Simulation summary

| Compound | Space group | Method | B0 [GPa] |
|---|---|---|---|
| Ti2NbIn | Cmcm | PBEsol | 129 |
| ScAlTaNbO8 | Cm | SevenNet-l3i5+D3(BJ) (machine-learned potential) | 170 |
| Sc2Ir6B | Fm-3m | r2SCAN | 269 |
| RbSc5Se8 | C2/m | PET-OMat-S (machine-learned potential) | 38 |
| ordered ScInTe0.5Se1.5 | R3m | MACE-MPA-0 (machine-learned potential) | 30 |
| ordered PbS0.5Se0.25Te0.25 | R-3m | PBEsol | 54 |
| Cs4MgP2 | R-3m | HSE06 | 12 |
| MnRu5Ga4 | P4/mmm | PBEsol | 234 |